First-principles data

Task: estimate the r2SCAN result for Na4Pt3TiO8 (C2/m).
Answer: energy above the hull (EAH) 88 meV/atom, cohesive energy 4.62 eV per atom, calculated density 7.30 g/cm3, DFT+SOC formation energy -1.577 eV per atom and cohesive energy per atom with spin-orbit coupling (SOC) 4.52 eV per atom

Task: estimate the r2SCAN result for the (101) surface of RhAsO4 (I41md) (ending in half a plane of As over O, from the bulk band edges).
Answer: ionisation energy 6.40 eV

Q: What does r2SCAN give for the fluorine-yttrium pair (F(O)–Y(Zr)) in Hf1 O4 Zr1 (Pc) (an ordered alloy)?
A: The metastable (-1/0) defect level above the top of the valence band is 4.62 eV and the metastable (-2/-1) defect level above the top of the valence band is 4.57 eV.

Q: What does HSE06 give for the (111) surface of C12H8Hg2I4N6 (P-1) (terminated by I (out of C2N2I) over I, from the bulk band edges)?
A: The electron affinity χ is 5.25 eV.